Computed values

Calculations on TlBSe3 (Cc, monoclinic) with DFT (r2SCAN) yield a ratio of bulk to shear moduli (K/G) of 2.16, a longitudinal sound velocity of 2.41 km/s, a shear wave velocity of 1.29 km/s, an average sound velocity of 1.44 km/s, a Debye temperature T_D of 146 K and a lower limit of lattice thermal conductivity of 0.32 W/m-K.

Calculations on La9Y2Sc (P4/mmm, tetragonal) with DFT (r2SCAN) yield a shear modulus of elasticity of 20.0 GPa, a Young modulus of 47.6 GPa, a ν of 0.19, a ρ of 5.55 g/cm3, an incompressibility K of 25.5 GPa and an elastic anisotropy index Aᵁ of 0.66.

With r²SCAN+rVV10, we obtain for Cs3Na2CeBr9 (P-3m1) a computed VBM–CBM gap of 0.3 eV.

Calculations on Y8NiSe3S4 (R-3m, rhombohedral) with DFT (r2SCAN) yield a CIE 1976 lightness of 62, an a* of 8, a CIELAB yellow-blue coordinate b* of 13 and a chroma in the CIE L*a*b* colour space of 15.

With DFT (r2SCAN), we obtain for RuSbO4 (I41md, tetragonal) a magnitude of the spin contribution to the ruthenium magnetic moment in the presence of SOC of 0.56 μ_B.

With r²SCAN+U, we obtain for V3O5F (Amm2, orthorhombic) an average Bader charge of V of 2.16 e, an average Bader charge of O of -1.14 e and an average Bader charge of F of -0.78 e.

Calculations on AlTi2O5 (Cmcm) with hybrid DFT (HSE06) yield a highest Ti on-site moment magnitude within atom-centered spheres of 0.33 μ_B.

Calculations on Cs2PuSe2Cl2 (I4/mmm, tetragonal) with r²SCAN+rVV10 yield a local magnetic moment on Pu of 4.16 μ_B and a local magnetic moment on Se of -0.16 μ_B.

With DFT (r2SCAN), we obtain for Ca2GeN2 (P42/mbc, tetragonal) a shear modulus of elasticity of 60.1 GPa, a Young modulus of 146 GPa, a ν of 0.22, a ρ of 3.85 g/cm3, an incompressibility K of 86.1 GPa and an elastic anisotropy index Aᵁ of 0.01.

With r²SCAN+rVV10, we obtain for BiSiTe3 (P-31m, trigonal) a compression modulus of 23 GPa.

Calculations on La2SiBr2 (P-3m1) with hybrid DFT (HSE06) yield a computed minimum direct energy gap of 0.73 eV and a computed electronic band gap E_g with SOC included of 0.58 eV.

Calculations on Cr3NbS8 (R-3m, rhombohedral) with DFT (r2SCAN) yield a d ln μ/d ln V of the magnetic moment μ of 0.59 and an incompressibility K of 50.9 GPa.